H2O adsorbed on Ru(10-15) with an O precoverage of 13.3 nm⁻², slab cell with a surface area of 1.35 nm² by rev-vdW-DF2 (remark: the layer rearranges into a higher form than its reference, and a lower one may exist; the search may have missed a lower arrangement of the layer) => net Bader charge on the adsorbate 0.14 e, work function change on adsorption -0.44 eV, highest harmonic wavenumber of the adsorbate 3624 cm-1